{"formula": "amorphous SiO2 with a methylated surface, used as a model of SiOCH, having 2.8 Si-CH3 and 1.4 OH per square nanometer", "case": "reaction ethanedithiol → C2H5S2* + H* (by S-H scission, opening one of the surface's Si-O bonds; ethanedithiol = 1,2-ethanedithiol), surface cell area 1.45 nm², p = 10 Pa", "xc": "transition-state theory on HSE06-D3(BJ)//r2SCAN+rVV10", "remark": "r2SCAN+rVV10 missed its lab check on sticking probabilities; one patch of a glass that a learned potential made; the slab may have a lower form", "Arrhenius activation energy of the reaction from the adsorbed state (250 °C) [eV]": 1.37, "log10 of the rate constant of the reaction from the adsorbed state in s⁻¹ (250 °C)": -1.4, "log10 of the reverse rate constant in s⁻¹ (250 °C)": 4.1, "log10 of the forward rate per site in s⁻¹, ignoring the reverse reaction (250 °C)": -5.4}